a-InGaZnO4 at a low density of 4.75 g/cm³, O atom (neighbours Ga at 1.86 Å (which has 4 O), Zn at 2.04 Å (4 O), Zn at 2.12 Å (4 O), In at 2.34 Å (6 O)), quenched sample no. 8, free of defects by LAK ΔSCF on r2SCAN geometries (remark: not checked against measurements; a learned potential made the glass) → XPS chemical shift ΔE_b of the O 1s level relative to its mean in the defect-free film -0.23 eV